crystal, space group, case, theory, remark, result
rhombohedral Zr3TaC2N2, R-3m, "neutral Ta vacancy, 32-atom cell", GGA-PBEsol, -, density of states N(E) averaged over approximately EF ± 0.4 eV 0.259 states/eV per atom
orthorhombic SrPt2In3, Cmcm, -, PET-MAD-S 1.6 (machine-learned potential), -, lowest ω_opt(Γ) (< 0 if imaginary) 51.52 cm^-1
BaO8Cl2, Fddd, "P substituting for O (2-fold site), 1 in 32", GGA-PBEsol, doubtful: it relaxed to a cell whose proportions differ from the given one's by over 8%, total spin magnetic moment of the cell 1 μB; maximum site-projected spin moment 0.347 μB
Cu3AsSe4, I-42m, "Ni substituting for Cu (site 2 of 2), 1 in 12", r²SCAN, -, unit-cell parameter a 5.543 angstrom; c lattice constant 11.10 angstrom; avg. dopant–NN distance (4 neighbors) 2.291 angstrom; ΔV/V (per-atom volumes) -0.414 %